DFT results

formula, case, functional, remark, result
GaMe3 adsorbed on bare β-Si3N4(10-10), "molecular adsorption, coverage 0.76 nm⁻²", r²SCAN+rVV10, "partly dissociated, with a bond stretched by over 18%; at best metastable, as a reacted form is lower in r2SCAN+rVV10", "minimum C-Si distance between adsorbate C and surface Si 1.91 Å; largest Ga-C bond length change, adsorbed minus free molecule 0.512 Å; largest C-H bond length change, adsorbed minus free molecule 0.017 Å"
CH₂ on Si-terminated MnP-type RhSi(011) (cell axes b < a < c) pre-covered with 15.2 Si/nm², simulation cell of 1.58 nm² in the surface plane, rev-vdW-DF2, an adsorbed state may be short-lived, nearest surface Si distance from adsorbate C 1.91 Å; C-H bond length of the adsorbed species 1.10 Å
"C adatom on Si-precovered (13.7 per nm²), Si-terminated NbSi₂(10-12)", simulation cell of 1.53 nm² in the surface plane, rev-vdW-DF2, the layer has a lower arrangement that the search missed, nearest surface Si distance from adsorbate C 1.86 Å
"HCN on the Si-precovered (14.5 atoms nm⁻²), Si-terminated tetragonal WSi₂(112) surface", simulation cell of 1.24 nm² in the surface plane, rev-vdW-DF2, an adsorbed state may be short-lived; the search may have missed a lower arrangement of the layer, nearest surface Si distance from adsorbate C 1.96 Å; nearest surface Si distance from adsorbate N 1.76 Å; C-H bond length of the adsorbed species 1.11 Å; C-N bond length of the adsorbed species 1.27 Å
"CH₃N(CH)CHC(CH₂)O–NiSi(010) adsorption system (nickel/silicon surface termination, Miller indices in the b < a < c setting)", -, rev-vdW-DF2, -, nearest surface Si distance from adsorbate C 1.86 Å; nearest surface Ni distance from adsorbate C 2.19 Å; nearest surface Si distance from adsorbate O 1.73 Å; longest C–N bond in the adsorbed species 1.46 Å; largest C-C bond length inside the adsorbate 1.47 Å; C-O bond length of the adsorbed species 1.33 Å